Calculated properties

Bi2Se2S (Pnma) | HSE06 | calculated band gap 1.56 eV
rubidium lithium aluminum fluoride Rb2LiAlF6 (R3) | HSE06 | calculated band gap 8.33 eV
scheelite-type CsReO4, no spin | PBE | calculated band gap 4.42 eV
wurtzite AlP (P63mc), start: r²SCAN | GW (G₀W₀@r2SCAN) | calculated band gap 3.04 eV [observed: AlP (zincblende, F-43m): band gap 2.41 eV (300 K, indirect)]
C1 N1 O1 Rb1 (Ima2) | HSE06 | calculated band gap 6.16 eV
cesium beryllium gold sulfide CsBeAuS2 (Fmmm) | HSEsol | calculated band gap 2.87 eV
intermetallic Ti2Nb4HgZn (Pmmm) | r²SCAN | calculated band gap 0.00 eV
K2 O3 S2 Ti2 (C2/m) | HSE06 | calculated band gap 3.04 eV
intermetallic UPt2Cd2 (I4/mmm) | r²SCAN | calculated band gap 0.00 eV
potassium magnesium cadmium fluoride K2MgCdF6 (P4/mmm) | HSE06 | calculated band gap 6.57 eV
platinum telluride Pt2Te3 (R-3m), no spin | optB86b-vdW | calculated band gap 0.00 eV
calcium cadmium tin sulfide Ca2CdSnS4 (I4/mmm) | HSE06 | calculated band gap 0.00 eV
cesium lead manganese chloride Cs2PbMnCl6 (Fm-3m) | r2SCAN+U | calculated band gap 3.55 eV
lithium iron chromium oxide LiFeCr2O8 (P-4) | PBE0 | calculated band gap 4.66 eV
L12 HfPt3 (Pm-3m) | PBE | calculated band gap 0.00 eV
intermetallic EuLu3Al4 (I4/mmm) | r²SCAN | calculated band gap 0.00 eV
L-SbOF | HSE06 | calculated band gap 4.21 eV
sodium lithium manganese fluoride NaLi3Mn4F20 (I4_1/a) | HSE06 | calculated band gap 4.07 eV
potassium sodium chromium oxide K2NaCrO4 (I-4) | r2SCAN+U | calculated band gap 0.69 eV
O4 Si1 Yb2 (Fddd) | r²SCAN | calculated band gap 0.00 eV
intermetallic Hf3WPt4In2 (Cmmm) | r²SCAN | calculated band gap 0.00 eV
barium tungsten oxide BaWO4 (P4/nbm) | HSE06 | calculated band gap 5.65 eV
rubidium lithium fluoride RbLi2F3 (I4/mmm) | r2SCAN0 | calculated band gap 10.97 eV
cesium thallium telluride CsTlTe3 (P2_1/c) | HSE06 | calculated band gap 1.21 eV